DFT results

Within WC, a sheet of MgFeClBr3 (remark: doubtful: it includes the strain energy of another functional's geometry) is found to have an E_f of -1.2 eV per atom.
Within PBE+D3, In2GaSb3 (Imm2) (remark: doubtful: it includes the strain energy of another functional's geometry) is found to have an E_f of -0.1 eV per atom.
Within SCAN, palladium(II) selenide (P6_3mc) (remark: doubtful: it includes the strain energy of another functional's geometry) is found to have an E_f of -0.1 eV per atom.
zinc germanium nitride (P-6m2) was studied in DFT (LDA), where its E_f equals 0.4 eV per atom.
Within PET-OMat-S+D3(BJ) (machine-learned potential), Zn4SSeTe2 (P-42m) is found to have an E_f of -0.5 eV per atom.
CuSnO2 (P4/nmm) was studied in DFT (LDA) (remark: doubtful: it includes the strain energy of another functional's geometry), where its E_f equals -1.1 eV per atom.
TiMoS3Se (P3m1) was studied in DFT (LDA), where its E_f equals -1.1 eV per atom.
Pb2ScNbO6 (Pmm2) was studied in MACE-MPA-0 (machine-learned potential), where its E_f equals -2.4 eV per atom.
K4PbCTe (R3m) was studied in PET-OMat-S+D3(BJ) (machine-learned potential), where its E_f equals 0.1 eV per atom.
Zn2SeTe (R3m) was studied in AM05, where its E_f equals -0.5 eV per atom.
Ni3Ag3Sn2 (Pmm2) was studied in optB88-vdW, where its E_f equals 0.1 eV per atom.
Within PBE+U, Cs3Fe2O4 (Cmcm) is found to have an E_f of -1.5 eV per atom.